| formula | symmetry | system | theory | substitution energy [eV] |
|---|---|---|---|---|
| trigonal Zr3RuRh2 | P-3m1 | Zr-site Sc (next to 5 Rh and 3 Ru), sublattice concentration 1/18 | DFT (r2SCAN) | -0.55 |